Calculated properties

(2×1)-reconstructed Si(100) carrying one H on every dimer atom, etch step (*Ge)(*Si)(*SiH)SiF + HF(g) → (*Si)(*SiH)SiF2 + *GeH (HF breaking the Si-Ge back bond; Ge in place of one of the site's Si neighbours), 1.18 nm² cell | HSE06-D3(BJ)//r2SCAN+rVV10 (remark: not checked against measurements) | pre-reaction adsorption energy, negative for a bound state: -0.32 eV | reaction energy relative to the separated reactants: -0.50 eV